Calculated properties

crystal	space group	theory	computed band gap [eV]
WNiP	P-62m	GGA-PBEsol	0.0
TiW2B6	R-3m	r²SCAN	0.0
CaPdO3	Pnma	HSE	1.6
ZrCuSn	P63mc	r²SCAN+rVV10	0.0